- IrAl [Pm$\bar{3}$m], Al-site Rh (Rh$_{Al}$): r2SCAN Bader charge of Rh -0.21 e, magnetic moment of Rh 0.31 μB, relaxation volume 2.8 Å³, shortest Rh-Ir distance 2.66 Å, shortest Rh-Al distance 2.94 Å
- tetragonal (P42/nmc) Hf0.5Zr0.5O2 with Ba on 6.25% of the cation sites and compensating vacancies on 3.12% of the O sites, clamped to the polar phase's (111) plane at -2% biaxial strain, in its own lowest orientation, one quasi-random Hf15Zr15Ba2O62 cell: r2SCAN (remark: the same calculation in r2SCAN+rVV10 missed its lab check; the tetragonal cell is distorted, and is tetragonal only on average) energy relative to the polar Pca21 film -24.8 meV per formula unit